Crystal & System & Method & Remark & Result \\
\hline
α-cristobalite SiO2(101) with 4.9 single silanols per nm² & C atom (in C3H9O4Si; bonded to 2 H, O and C) of the adsorbed product of the step O-SiHMe(OEt)* + O3 → O-SiH(OEt)(OOOMe)* (earlier: SiHMe(OEt)2 binds at O-H and loses OEt as EtOH), coverage 0.61 per nm² & r2SCAN ΔSCF on r2SCAN+rVV10 geometries & its lab check passed, but had no case like this; the product may have lower forms & C 1s core ionization energy (relative to the vacuum level of the surface with no adsorbate, calibrated using one experimental peak) 292.33 eV \\
(0001)-oriented wurtzite-phase ZnO, surface-hydroxylated to 5.6 bridging OH groups/nm² & C atom (bonded to 3 H and C; one of 2 alike) of intact adsorbed ZnEt2, at a coverage of 0.92/nm² & r2SCAN ΔSCF on r2SCAN+rVV10 geometries & its lab check passed, but had no case like this; the slab has an unscreened polarization field; the slab's own field lowers the top's lines by roughly 0.2 eV against the substrate's; at best metastable, as a reacted form is lower; a bond of the surface opens & C 1s core ionization energy (relative to the vacuum level of the surface with no adsorbate, calibrated using one experimental peak) 288.23 eV \\
bare Mo(110) surface & C atom (bonded to 3 H and C; one of 3 alike) of intact adsorbed tBuNH2, at a coverage of 0.89/nm² & r2SCAN ΔSCF on r2SCAN+rVV10 geometries & its lab check passed, but had no case like this & C 1s core-level binding energy relative to EF (calibrated against one experimental peak) 284.95 eV \\
Si(111) with CH3 chemisorbed on all top-layer Si atoms, one per atom & surface C atom (bonded to 3 H, and to C of the adsorbate; 0.9 Å above the adsorbate-free surface's top heavy atom) beside reacted CF2 (turned into C2H3F2 (with CH3 from the slab, on Si)), at a coverage of 0.87/nm² & r2SCAN ΔSCF on r2SCAN+rVV10 geometries & other products may be lower & C 1s core ionization energy (relative to the vacuum level of the surface with no adsorbate, calibrated using one experimental peak) 289.13 eV \\
bare (100) face of TiN & C atom (in C9H24N3Zr; bonded to 3 H and N; one of 3 alike) of the adsorbed product of the step Zr(NEtMe)4 → Zr(NEtMe)3* + NEtMe*, at a coverage of 0.86/nm² & RPBE ΔSCF on r2SCAN+rVV10 geometries & its lab check passed, but had no case like this; the product may have lower forms; the hole is probably overscreened in this small cell & C 1s core-level binding energy relative to EF (calibrated against one experimental peak) 286.59 eV \\
bare Cu2O(111) & C atom (bonded to 2 H, C and S) of intact adsorbed EtSH, coverage 0.81 per nm² & r2SCAN ΔSCF on r2SCAN+rVV10 geometries & its lab check passed, but had no case like this; another termination may be more stable; the surface is metastable, as it has a lower form; less sure, as electrons probably drifted into a level that the hole pulls down & C 1s core ionization energy (relative to the vacuum level of the surface with no adsorbate, calibrated using one experimental peak) 290.87 eV \\
amorphous HfO2 with 6.7 OH groups/nm² & C atom (bonded to 2 H, N and C; one of 2 alike) of intact adsorbed HNEt2, at a coverage of 0.84/nm² & r2SCAN ΔSCF on r2SCAN+rVV10 geometries & its lab check passed, but had no case like this; one small patch, and a learned potential made the glass & C 1s core ionization energy (relative to the vacuum level of the surface with no adsorbate, calibrated using one experimental peak) 290.36 eV \\
bare W(110) & C atom (in C8H21N2Si; bonded to 3 H and C; one of 3 alike) of reacted SiH2(NEt2)2 (split into C8H21N2Si (on W) and H (on W)), coverage 0.67 per nm² & PBEsol ΔSCF on r2SCAN+rVV10 geometries & its lab check passed, but had no case like this; other products may be lower; the hole is probably overscreened in this small cell; a charge-transfer final state, so the main line may lie higher & C 1s core-level binding energy relative to EF (calibrated against one experimental peak) 285.55 eV \\
bare (010) face of beta-Ga2O3 & C atom (bonded to H and 2 C) of intact adsorbed hexafluoroacetylacetone (enol), at a coverage of 0.73/nm² & PBEsol ΔSCF on r2SCAN+rVV10 geometries & its lab check passed, but had no case like this; the surface is metastable, as it has a lower form; at best metastable, as a reacted form is lower; a bond of the surface opens & C 1s core ionization energy (relative to the vacuum level of the surface with no adsorbate, calibrated using one experimental peak) 290.79 eV \\
hydroxylated (-111) face of monoclinic-phase ZrO2 bearing 4.5 bridging OH groups per square nanometer & C atom (bonded to O and Co; one of 2 alike) of intact adsorbed CoCp(CO)2, at a coverage of 0.75/nm² & r2SCAN ΔSCF on r2SCAN+rVV10 geometries & its lab check passed, but had no case like this; less sure, as electrons probably drifted into a level that the hole pulls down & C 1s core ionization energy (relative to the vacuum level of the surface with no adsorbate, calibrated using one experimental peak) 292.44 eV \\
4H-SiC (11-20), clean & surface C atom (bonded to 3 Si, and to Hf of the adsorbate; level with the adsorbate-free surface's top heavy atom) beside intact adsorbed Hf(NMe2)4, at a coverage of 0.93/nm² & r2SCAN ΔSCF on r2SCAN+rVV10 geometries & its lab check passed, but had no case like this; partly dissociated, with a bond stretched by over 18% & C 1s core ionization energy (relative to the vacuum level of the surface with no adsorbate, calibrated using one experimental peak) 287.91 eV; C 1s chemical shift referenced to the substrate's own C 1s line 0.10 eV; C 1s CLS in the initial-state approximation, relative to the substrate peak 0.13 eV; core-hole screening contribution to the C 1s BE shift relative to the substrate signal -0.03 eV \\
bare anatase-phase TiO2 (101) substrate & C atom (bonded to N and 2 C; C-N 1.36 Å, C-C 1.40 to 1.41 Å) of intact adsorbed benzotriazole, at a coverage of 0.86/nm² & r2SCAN ΔSCF on r2SCAN+rVV10 geometries & its lab check passed, but had no case like this & C 1s core ionization energy (relative to the vacuum level of the surface with no adsorbate, calibrated using one experimental peak) 291.02 eV \\